ωB97X-D3(BJ) predicts that gaseous La(NH2)(NEtMe)2 (name: amidobis(ethylmethylamido)lanthanum) has a Hirshfeld charge on the La atom of 0.83 e, a Hirshfeld charge on the amido ligand of -0.34 e and a Hirshfeld charge on each ethylmethylamido ligand of -0.24 e.